DFT results

r2SCAN+rVV10 run on 8-formula-unit CaTiO3 perovskite supercell with 6 La substituted for Ca and 6 Al for Ti, one quasi-random cell, stress-free, space group Amm2 (remark: not checked against measurements) finished: normalized projection of the VBM onto O atoms = 0.95, Ti character of the CBM = 0.81, O character of the CBM = 0.15
r2SCAN+rVV10 run on perovskite-type SrTiO3 in which hafnium replaces 1 of the titanium atoms in 4 formula units, (001) film, +3% epitaxial strain, P2 structure (remark: not checked against measurements; for one orientation of the dopants) finished: normalized projection of the VBM onto O atoms = 0.96, Ti character of the CBM = 0.84, Hf character of the CBM = 0.07, O character of the CBM = 0.06
r2SCAN+rVV10 run on BaZrO3 with the perovskite structure, (111) film, +2% epitaxial strain, R-3c structure (remark: not checked against measurements) finished: normalized projection of the VBM onto O atoms = 0.99, Zr character of the CBM = 0.88, Ba character of the CBM = 0.08
r2SCAN+rVV10 run on anatase TiO2:Sc,P (1 Sc and 1 P at Ti sites, 8-formula-unit cell), energetically most favorable arrangement found, stress-free monoclinic cell (Cm) (remark: not checked against measurements) finished: normalized projection of the VBM onto O atoms = 0.94, normalized projection of the VBM onto Ti atoms = 0.06, Ti character of the CBM = 0.96